Calculated properties

The band of the symmetric Si-O stretch of O bonded to two Si (mixed with the Si-C stretch of CH2 bonded to C and Si; the lower in wavenumber of 2 such; one mode per cell) at the reacting site after the step O-H* + O-Si(nPr)Cl2* → (O)2Si(nPr)Cl* + HCl (earlier: Si(nPr)Cl3 binds at O-H and loses Cl as HCl) on amorphous SiO₂ with 4.1 OH/nm² (in-plane cell area of 1.5 nm²) was studied in rev-vdW-DF2 (remark: such values missed their lab check in r2SCAN+rVV10; one small patch, and a learned potential made the glass; the product may have lower forms; less sure, as it couples to atoms that were held), where its harmonic wavenumber equals 676 1/cm.